Calculated properties

Task: estimate the HSE06 result for ScAgSe2 (R3m).
Answer: calculated largest gap near E$_{F}$ 1.734 eV and calculated highest occupied to lowest unoccupied eigenvalue gap 1.734 eV

Q: What does LDA give for BaGe$_{4}$Sb$_{4}$Sr (P2/m) (remark: doubtful: it includes the strain energy of another functional's geometry)?
A: The E$_{f}$ is -0.30 eV/atom.

Task: estimate the r2SCAN+SOC result for Hf substituting for V in ZrVGe (I4/mmm) (1 in 10) (remark: doubtful: it includes the strain energy of another functional's geometry).
Answer: ΔE$_{sub}$ 0.10 eV

Q: What does r2SCAN give for Hg$_{3}$STe$_{2}$ (Cmc2$_{1}$)?
A: The E$_{f}$ is -0.19 eV/atom.

Q: What does MGGAC give for a manganese-on-iron substitution in FeIrO$_{4}$ (I4$_{1}$md) (on 1 of 4 sublattice sites) (remark: doubtful)?
A: The density of states within about 0.4 eV of the Fermi energy is 0.288 states/eV per atom, the spin polarization P close to the Fermi level is 10.94 %, the total magnetic moment per cell is 1.623 μB and the maximum spin magnetic moment on a single atom is 4.025 μB.

Q: What does HSE06 give for the neutral astatine vacancy in AtCl$_{5}$La$_{2}$ (Pm) (calculated in a cell of 32 atoms)?
A: The total magnetic moment per cell is 1 μB and the maximum spin magnetic moment on a single atom is 0.184 μB.

Q: What does r2SCAN give for Zr4SnC2As (Amm2)?
A: The density of states within about 0.4 eV of the Fermi energy is 0.322 states/eV per atom.

Q: What does HISS give for Sc substituting for Ca (18-fold site) in Ca3Au9Sn2 (C2/m) (1 in 6)?
A: The density of states within about 0.4 eV of the Fermi energy is 0.325 states/eV per atom.

Q: What does HSE06+D3 give for an ultrathin sheet of H$_{4}$IP (P4/nmm) (2 layers thick)?
A: The electron affinity χ is 3.04 eV.

Q: What does vdW-DF-cx give for AsH$_{2}$Li$_{4}$PSr$_{2}$ (Amm2)?
A: The electron effective mass m* is 0.77 m_e.

Task: estimate the HISS+SOC result for Fe substituting for Ru in RuAl6 (Cmcm) (1 in 4).
Answer: density of states within about 0.4 eV of the Fermi energy 0.216 states/eV per atom

Task: estimate the MS0 result for a boron-on-aluminum substitution in chalcopyrite silver aluminum sulfide (I$\bar{4}$2d) (on 1 of 10 sublattice sites) (remark: doubtful: it includes the strain energy of another functional's geometry).
Answer: ΔE$_{sub}$ 2.52 eV

Task: estimate the vdW-DF-cx result for the (100) surface of BaZnTiSe4 (P4/nbm) (16.3 Å film).
Answer: valence band maximum below the vacuum level 5.82 eV

Q: What does r2SCAN give for a platinum-on-palladium substitution in PdSiTi (Pnma) (on 1 of 8 sublattice sites)?
A: The cell parameter a is 6.338 angstrom, the unit-cell edge length b is 3.770 angstrom, the cell length c is 7.382 angstrom, the average distance from the dopant site to its 12 nearest neighbors is 2.748 angstrom and the change in average atomic volume is 0.013 %.

Task: estimate the HSE06 result for a (10$\bar{1}$0)-oriented film of AuCuPd$_{2}$Sn$_{4}$ (thickness ≈ 11 Å, In substituted for the outermost Sn).
Answer: calculated band gap 0.00 eV

Task: estimate the r2SCAN result for a (110)-oriented surface of CdPo (cadmium polonide) (F$\bar{4}$3m) (9.5 Å thick film).
Answer: electron affinity χ 4.01 eV